crystal, symmetry, case, method, result
Mn2FeGe(110) surface, "F-43m, #216", t_film = 6.0 Å, PBEsol+DMFT, largest persistent d-electron local moment in the paramagnet 3.172 Bohr magnetons; largest unscreened (instantaneous) d-shell local moment 3.401 Bohr magnetons
TlGaF6, "R-3, #148", "germanium substitutional on thallium (GeTl), 1-in-4 replacement", DFT (LDA), calculated largest Eg near the Fermi energy 2.553 eV; calculated energy gap between occupied and unoccupied states 0.000 eV